First-principles data

rev-vdW-DF2 gives an ordered monolayer of the carboxylic acid C11H5F17O2 (R-COOH → RCOO* + ½ H2, R = 1H,1H,2H,2H-perfluorodecyl) on bare Cu(110) (3.19 molecules per nm², 2 per cell) (remark: not checked against measurements) a work function of the uncoated surface of 4.73 eV. HSE gives Se replacing N in wurtzite AlN (P63mc, No. 186) (charge 0, spin 1/2, about Cs symmetry, nucleus: Se with 4 Al at 2.28 to 2.36 Å, part of the defect, 2.36 Å from the atom with the most spin) (remark: the isotropic part lacks core polarization; in a test radical the isotropic part was over 25% off the all-electron value) a principal ⁷⁷Se hyperfine value (smallest in size) of -3.14 MHz, a principal ⁷⁷Se hyperfine value (middle in size) of -4.04 MHz and a principal ⁷⁷Se hyperfine value (largest in size) of -4.13 MHz.